First-principles data

We ran PBEsol on tetragonal Ba2NbTiO6 (space group P4/mmm) and found that its ΔHf is -3.11 eV/atom.
We ran vdW-DF-C09 on orthorhombic PbSnSSe (space group Amm2) and found that its ΔHf is -0.63 eV/atom.
When trigonal Cd3S2Se (space group P-3m1) is calculated with PBE, the ΔHf is -0.48 eV/atom.
When Sr3Mn2O7 (space group I4/mmm) is calculated with PBEsol, the ΔHf is -2.49 eV/atom.
We ran PBEsol on trigonal HfZrTi4N6 (space group P3m1) and found that its ΔHf is -1.92 eV/atom.
When orthorhombic Rb2TaNbO6 (space group Pmm2) is calculated with PBEsol, the ΔHf is -2.62 eV/atom.
We ran LDA on monoclinic Cd4SSeTe2 (space group C2/m) and found that its ΔHf is -0.36 eV/atom.
We ran PET-OMat-S (machine-learned potential) on monoclinic HfTa3Si4 (space group Pm) and found that its ΔHf is -0.53 eV/atom.
In experiments on ZrO2 (phase not stated), the formation enthalpy is -258.2 kcal/mol, or -3.732 eV/atom (298 K). When ZrO2 (space group Pbcn) is calculated with PBE, the ΔHf is -3.43 eV/atom.
We ran PET-OMat-S (machine-learned potential) on orthorhombic LaHf2Zr (space group Pmm2) and found that its ΔHf is 0.21 eV/atom.
We ran PBE+U on orthorhombic GdCoSn (space group Pnma) and found that its ΔHf is -0.44 eV/atom.
We ran PET-OMat-S (machine-learned potential) on trigonal Na2CuClBr2 (space group P3m1) and found that its ΔHf is -1.23 eV/atom.
When Mg7Al (space group P-6m2) is calculated with vdW-DF-cx, the ΔHf is 0.01 eV/atom.
When HgZnTe2 (space group P-4m2) is calculated with PBE, the ΔHf is -0.42 eV/atom.
We ran r²SCAN on tetragonal Pb2TiZrO6 (space group P4/mmm) and found that its ΔHf is -2.58 eV/atom.
When hexagonal TaNbN2 (space group P-6) is calculated with PBE (remark: doubtful: it includes the strain energy of another functional's geometry), the ΔHf is -1.16 eV/atom.
We ran PBE on orthorhombic Hf3GeO8 (space group Pmm2) and found that its ΔHf is -2.95 eV/atom.
As measured, CuGaSe2 (I-42d) has a formation enthalpy of -316.6 kJ/mol. When trigonal copper gallium selenide (CuGaSe2) (space group P3m1) is calculated with PET-OMat-S (machine-learned potential), the ΔHf is -0.40 eV/atom.
When tetragonal CoAgAl2 (space group P4/mmm) is calculated with PBE, the ΔHf is -0.33 eV/atom.
We ran rVV10 on GaBP2 (space group P-3m1) (remark: doubtful: it relaxed to a cell whose proportions differ from the given one's by over 8%) and found that its ΔHf is 0.26 eV/atom.
When Rb2O6IBr (space group Cm) is calculated with PBEsol (remark: doubtful), the ΔHf is -0.94 eV/atom.
We ran LDA on tetragonal SiGe3 (space group P-4m2) and found that its ΔHf is 0.01 eV/atom.
We ran r²SCAN on orthorhombic Ag5AuSn2 (space group Pmm2) and found that its ΔHf is 0.00 eV/atom.
When monoclinic W3Ag (space group P2/m) is calculated with r²SCAN (remark: doubtful: it includes the strain energy of another functional's geometry), the ΔHf is 0.56 eV/atom.